ωB97M-V//r2SCAN+rVV10 with a CCSD(T) cluster correction predicts that the reaction O-SiMe(OMe)2* + H2O → O-SiMe(OH)(OMe)* + MeOH (co-reactant's ligand exchange; following O-H* + SiMe(OMe)3 → O-SiMe(OMe)2* + MeOH; the grafted Si is bonded to one O of the surface) on amorphous SiO$_2$ surface bearing 4.1 OH groups per nm² (lateral cell area of 1.45 nm²) (remark: r2SCAN+rVV10 missed its lab check on barriers; one patch of a glass that a learned potential made) has an activation barrier relative to the adsorbed state of 1.22 eV, a ΔE$_{TS}$ with reactants at infinite separation as reference of 0.75 eV and a ΔE‡_rev (adsorbed products) of 0.95 eV. RPBE//r2SCAN+rVV10 gives the etch step (*Si)2(*SiH)SiF + HF(g) + H2O(g) → (*Si)(*SiH)SiF2 + *SiH + H2O(g) (HF breaking the Si-Si back bond, with H2O as the proton's relay; biaxially strained by +2%) on Si(100)-(2×1), with one H on each dimer atom (1.23 nm² cell) (remark: r2SCAN+rVV10 missed its lab check on barriers; a higher saddle may lie on the way; the saddle covers only part of the step) an activation barrier relative to the adsorbed reactants of 1.53 eV, a saddle-point energy relative to the separated-reactant asymptote of 1.19 eV and a ΔE‡_rev (adsorbed products → TS) of 1.57 eV.